Calculated properties

| compound | space group | system | theory | remark | substitution energy [eV] |
|---|---|---|---|---|---|
| Zr2Ir3PtSi4 | C222 | Ti substituting for Zr, 1 in 6 | optB88-vdW | doubtful: it includes the strain energy of another functional's geometry | 1.22 |
| Fe3Co4Ni5 | #10 | Pt(Ni) defect (site 1 of 3), 1 out of 10 | MACE-MPA-0 (machine-learned potential) | - | -0.22 |
| CsIn3 | #22 | Ga(In) defect (6-fold site), 1 out of 18 | PBEsol | - | 0.14 |
| In3AlP2Sb2 | #6 | Sn(In) defect (site 3 of 3), 1 out of 12 | SevenNet-0+D3(BJ) (machine-learned potential) | - | 0.20 |
| Ga3AlBAs5 | #8 | Sn(Ga) defect (site 2 of 3), 1 out of 15 | PBEsol | - | 1.33 |
| YZn6Ga2 | #123 | La(Y) defect, 1 out of 4 | r2SCAN+SOC | doubtful: it includes the strain energy of another functional's geometry | -0.27 |
| Si2Se | - | Bi(Se) defect in a sheet, 1 out of 16 | HSE06 | - | 1.47 |
| L12 TaRh3 | #221 | Fe(Ta) defect, 1 out of 8 | HSE06 | - | 2.15 |
| TiFeO4 | #119 | Ru(Fe) defect, 1 out of 5 | PBEsol | doubtful | 0.63 |
| lithium niobate-type zinc metagermanate | - | Ga(Zn) defect, 1 out of 8 | PET-OMAD-S (machine-learned potential) | - | -0.31 |
| CuHg2GaTe4 | #121 | Sb(Te) defect, 1 out of 16 | LDA | doubtful: it includes the strain energy of another functional's geometry | 0.64 |
| spinel nickel germanate | - | Ta(Ge) defect, 1 out of 4 | HSE06 | doubtful: it includes the strain energy of another functional's geometry | -1.31 |
| WMo2S3Se3 | #156 | molybdenum-site vanadium (next to 3 S and 3 Se), 1 out of 8 | r2SCAN+rVV10 | - | -0.06 |
| YCoGe | P4/nmm | Zr substituting for Y, 1 in 8 | r2SCAN | - | 0.18 |
| Ta7Mo | #47 | Nb(Ta) defect (site 4 of 5), 1 out of 28 | r2SCAN+SOC | doubtful: it includes the strain energy of another functional's geometry | 0.03 |
| 1T-silicon ditelluride | #164 | Bi(Te) defect, 1 out of 36 | PET-OMat-S (machine-learned potential) | doubtful: it includes the strain energy of another functional's geometry | 0.69 |